First-principles data

| crystal | symmetry | system | theory | result | lab value |
|---|---|---|---|---|---|
| monoclinic LiLa8Zn7C8 | Cm, No. 8 | - | r²SCAN | cell volume per atom 20.6 A^3/atom | - |
| Ti3MoIr | Cmcm | - | r²SCAN | net magnetization 0.00 μB/atom | - |
| niccolite (NiAs) | - | - | r²SCAN-L | density ρ 7.69 g cm⁻³; DOS at the Fermi level 0.52 per eV per atom | density 7.78 g/cm³ (nickeline, from specific gravity) |
| Zr3Al4C6 | R-3m | (0001) surface | r²SCAN | surface energy 1.19 J m-2 | - |
| rhombohedral ordered Sc2.5In0.5N2 | R-3m, No. 166 | - | HSE06 | calculated E_gap 0.00 eV | - |
| monoclinic CaLaCrMoO6 | Pc, No. 7 | (010) surface, on: anion, u: Mo 1.5 | r²SCAN+U with 1.5 eV on Mo | E_ads(H) on an anion -0.64 eV | - |
| tetragonal Cd3SiO5 | P4/nmm, No. 129 | (101) surface | HSE06, as a correction to r²SCAN+rVV10 | ionization energy (HSE06) 6.93 eV; HSE06 electron affinity 4.38 eV | - |
| tetragonal Cu4ZrS4 | I-42m, No. 121 | - | r²SCAN+rVV10 | density ρ 4.83 g cm⁻³; E_compound − E_competing phases 71 meV per atom; atomisation energy per atom 4.56 eV atom⁻¹ | - |